r²SCANh predicts that As32 Be15 Cd1 Si16 in I-4 has a theoretical density of 4.20 g/cm^3 and a formation energy with respect to competing phases of 10 meV atom⁻¹.